DFT results

akimotoite (MgSiO3) by PBE+D3 -> electron effective mass 0.41 m0
La2Si2O7 (P21/m, No. 11) by HSE06@PBE -> calculated widest DOS gap near the Fermi level EF 7.652 eV, calculated energy separation between the highest filled and lowest empty states 7.652 eV
2H-AlP (11-20) surface, film thickness 3.9 Å by GGA-PBEsol -> specific surface energy 0.8 J m⁻²
intermetallic LiIn (Pm-3m, No. 221) by r²SCAN -> DOS within ~0.4 eV of EF 0.290 states/eV per atom